With r2SCAN, we obtain for the oxygen-tin pair (Oᵢ–Sn_Si) in alpha-quartz silicon(IV) oxide (P3₂21, trigonal) (in the q = 0 charge state) a net atomic charge from Bader analysis for one Si atom 3.0 Å from the center of the defect of 3.22 e, a net atomic charge from Bader analysis for one O atom 3.0 Å from the center of the defect of -1.61 e, a net atomic charge from Bader analysis for one O atom 3.1 Å from the center of the defect of -1.61 e, a net atomic charge from Bader analysis for one O atom 3.2 Å from the center of the defect of -1.61 e, a net atomic charge from Bader analysis for one O atom 3.5 Å from the center of the defect of -1.61 e and a net atomic charge from Bader analysis for one Si atom 3.6 Å from the center of the defect of 3.23 e.

With r2SCAN, we obtain for tantalum(III) nitride (TaN) (P-6m2, hexagonal) (structure type WC, shear plane (10-11), shear direction [-12-10], other σij = 0) (remark: this method missed its lab check) an ideal shear strength (ISS) taken as the first peak in true stress of 31.6 GPa and an ideal-strength-to-shear-modulus ratio of 0.132.

Calculations on MoO(OH)₃(H₂O) + NH₃ = MoO(NH₃)(OH)₃(H₂O) (aqueous) with r2SCAN-D4/SMD//B3LYP-D4 with no outer waters (remark: not checked against measurements, and ωB97M-V/SMD's mean absolute error on binding constants is 8.1 log units) yield a log K at 25 °C of 3.7.

With harmonic transition-state theory on r2SCAN+rVV10//rev-vdW-DF2, we obtain for the reaction Ni(CH2CHCH2)* → Ni(CH2CHCH)* + H* on Ni-terminated δ-Ni2Si(100) (axes b < a < c) (remark: the same calculation in rev-vdW-DF2 missed its lab check on barriers) a 200 °C forward rate constant, log10(k/s⁻¹) of 5.7, a 300 °C forward rate constant, log10(k/s⁻¹) of 7.0, a 400 °C forward rate constant, log10(k/s⁻¹) of 7.9 and a log10 of the reverse rate constant in s⁻¹ at 300 °C, per site at unit coverages of 10.4.

Calculations on slip by 1/2[1-10] on (111) in elemental silicon (Si) (Fd-3m, cubic) (shuffle-set slip, in-plane biaxial strain of −2% (negative = compressive)) with HSE06 on r2SCAN geometries (remark: not checked against measurements) yield a γus (normal relaxation only) of 1838 mJ/m².

Calculations on a layer of adsorbed N(CH₃)₂ on Mo/Si-terminated tetragonal MoSi₂(110) (lateral cell area: 1.25 nm²) with rev-vdW-DF2 (remark: a forced packing, past saturation) yield a Φ at 6.4 adsorbates per nm² of 3.29 eV and an adsorbate Bader charge, averaged over the adlayer, at 6.4 adsorbates/nm² of -0.51 e.

With r2SCAN+rVV10, we obtain for the reaction Si-C + H2O → Si-OH + H-C of one molecule with one Si-C bond in hydrogenated amorphous silicon carbonitride (SiCN:H) with 39% H (modelled as Si36N22C28H54) (at one 1.9 Å bond picked as typical, with the attacked Si bonded to 1 N and 3 C, and the leaving C to 1 H and 3 Si at angles of 104°, 110° and 121° to the bond, with the molecule beside it, before it reacts) (remark: the glass is a bond-switching model) a distance between the attacked Si and the leaving C of 1.90 angstrom, a Si–O_mol distance at the attacked Si of 2.93 angstrom, a r(O_mol···H_transferred) of 0.97 angstrom and a C···H distance (leaving atom to transferred atom) of 3.28 angstrom.

Calculations on the etch step (*N)SiF3 + HF(g) → *NH + SiF4(g) (HF breaking the last Si-N back bond; once the site has reacted with 2 HF) on Si₃N₄ (amorphous, surface F: 4.3 nm⁻², surface NH: 4.3 nm⁻²) (initial d(Si-F) = 1.57, 1.58, 1.58 Å and d(Si-N) = 1.67 Å at the reacting Si, 1.67 Å bond broken, cell area 1.16 nm²) with HSE06-D3(BJ)//r2SCAN+rVV10 (remark: its edge-sharing tetrahedra may be unusually reactive; one patch of a glass that a learned potential made; one site of one small amorphous model; the surface is metastable, as it has a lower form) yield a calculated electronic band gap of the thin slab model at the end of the step, including surface states, with any evolved gas removed of 5.07 eV, a position of the slab's highest occupied electronic level after the step and loss of any gaseous product (vacuum level set to zero) of -6.40 eV and a vacuum-referenced energy of the slab's lowest unoccupied state after reaction and desorption of any volatile product of -1.34 eV.

With r2SCAN with semicore states, we obtain for a Ga atom (bonded to 4 O at 1.82 to 1.90 Å) (the higher in coupling of 2 such) in amorphous In-Ga oxide (In:Ga = 1:2) (defect-free, quenched sample 2) (remark: such values missed their lab check; a learned potential made the glass) a ⁷¹Ga quadrupolar coupling constant C_Q of -14.3 MHz.

Calculations on gaseous Zn(SiH3) (name: (silyl)zinc) with ωB97M-V//ωB97X-D3(BJ) (remark: not checked against measurements) yield a vertical ionization potential of 7.04 eV, an adiabatic ionisation potential (AIP) of 6.80 eV, a vertical electron affinity EA_v of 1.00 eV, an adiabatic electron affinity (EA_a) of 1.30 eV and a VDE (anion) of 1.58 eV.

With ωB97M-V//ωB97X-D3(BJ), we obtain for gaseous Fe(chd)(CO)2⁺ (doublet, cation of: dicarbonyl(1,3-cyclohexadiene)iron) an Eel(quartet) − Eel(doublet) of 0.26 eV.

With ωB97M-V/SMD//B3LYP-D4 with 12 explicit outer waters, we obtain for the acid–base equilibrium [Fe(C₂H₃N₃)(H₂O)₅]³⁺ ⇌ H⁺ + [Fe(C₂H₃N₃)(OH)(H₂O)₄]²⁺ in aqueous medium (ligand, in any protonation state: 1,2,4-triazole) (remark: this method missed its lab check; the method's mean absolute error on like measurements is 1.6 log units) an acid ionization constant (pK_a) at 25 °C of 1.2 and a standard Gibbs free energy of reaction at 25 °C of 7.0 kJ mol⁻¹.